Crystal	Space group	System	Method	Remark	Surface formation energy [J/m^2]
NiZnAl4(112)	I41/amd	NM calculation	r2SCAN	-	1.3
Mg2MnFe3(10-10)	P63/mmc	-	r2SCAN	-	1.5
CuZn2AlSe4	I-4	(102) surface	r2SCAN	-	0.5
Sr2Rh12As7(0001)	P-6	-	r2SCAN	-	1.4
Ag2CdGeTe2Se2(100)	C2	-	r2SCAN+rVV10	may be polar	0.8
LiPF6·3H2O	P63mc	(10-11) surface	r2SCAN+rVV10	-	0.2
BaPd4Sn2(110)	I4/mcm	-	r2SCAN	-	0.9
zinc-blende MgSe(211)	F-43m	-	r2SCAN+rVV10	-	0.8
ordered Ga0.25Al0.75As(310)	P-43m	-	r2SCAN	-	1.1
YbBr2(121)	Pbcn	-	r2SCAN	perhaps lowered by a distortion	0.4
InSnBr3	R3c	(11-23) surface	r2SCAN+rVV10	-	0.2
La2Ni2Cd3(101)	Cmmm	NM calculation	r2SCAN	-	0.7